Task: estimate the r2SCAN+rVV10 result for wurtzite AlN with 8.33% Li and 16.7% Hf on the cation sublattice (stress-free, one quasi-random Al36Hf8Li4N48 cell, lowest unconstrained path found for polarization reversal in 48 formula units).
Answer: volume per cation site (at the transition state) 22.50 Å³, c/a ratio (at the transition state) 1.548 and calculated band gap (at the transition state) 1.57 eV